Computed values

Task: estimate the r2SCANh result for AgCdSCl (space group P4/mmm).
Answer: calculated least direct gap 2.57 eV, density 5.81 g/cm³ and energy above competing phases 103 meV/atom

Q: What does r2SCAN+U+rVV10 give for TaVO5 (space group Cc)?
A: The bulk modulus is 132 GPa.

Task: estimate the r²SCAN result for Gd3Si3B (space group Imm2).
Answer: magnetic moment 0.00 μB/atom

Q: What does r²SCAN give for Ni2Ga2Al(02-21) surface (space group P-3m1) (treated as non-magnetic)?
A: The surface energy is 1.73 J/m2.

Task: estimate the r2SCAN+U result for Na3SrFe2(PO4)3 (space group C2/c).
Answer: volume 12.2 Å³/atom

Experimentally, Tl2GeTe5 (P4/mbm) has a band gap of 0.17 eV (Seebeck curve shape).
Q: What does HSE give for Tl2GeTe5 (space group I4/mcm) (remark: without spin-orbit coupling)?
A: The calculated band gap is 0.13 eV.

Q: What does r²SCAN give for Cu3Ag3Sn2 (space group P-6m2)?
A: The formation energy is 0.11 eV/atom.

Task: estimate the r²SCAN result for Au7InGa3Rh3O14 (space group P6_3).
Answer: density 10.46 g/cm³, energy above competing phases 30 meV/atom and cohesive energy 4.27 eV/atom

Q: What does r2SCAN+rVV10 give for MgCd2As2 (space group P4_2/nmc) (temperature: 300)?
A: The lattice thermal conductivity along c at 300 K by the Boltzmann equation in r2SCAN is 1.11 W/(m K).

Task: estimate the r2SCAN+rVV10 result for Sn3TeSe2(100) surface (space group Pnma).
Answer: surface energy 0.26 J/m2

Task: estimate the Boltzmann equation in r2SCAN result for Hf3CO4 (space group Cmcm) (temperature: 300).
Answer: mean lattice thermal conductivity in r2SCAN at 300 K 14.3 W/(m K), lattice thermal conductivity in its worst direction at 300 K by the Boltzmann equation in r2SCAN 12.06 W/(m K), ratio of the best direction's lattice thermal conductivity to the worst's at 300 K by the Boltzmann equation in r2SCAN 1.30, mean width of the phonons, as a share of their frequency, at 300 K by the Boltzmann equation in r2SCAN 1.30 % and share of the lattice thermal conductivity that is tunnelling between modes at 300 K by the Boltzmann equation in r2SCAN 2.00 %

Task: estimate the GGA-PBEsol result for K3C4S (space group R-3m) (wavelength: 1064, thickness: 10).
Answer: contrast of the reflectance between polarisations at 1064 nm 66 points